* Sb_Si defect 2.6 Å beneath the Si/Ti-terminated (0001) surface of Ti₅Si₃: rev-vdW-DF2 vertical position of Sb above the clean surface's outermost atoms -2.55 angstrom, deviation of the antimony atom from the regular lattice position 0.04 angstrom, shortest Sb–Ti distance 2.68 angstrom, shortest Sb–Si distance 3.05 angstrom, Bader charge on Sb -1.38 e, maximal displacement magnitude among host atoms 0.17 angstrom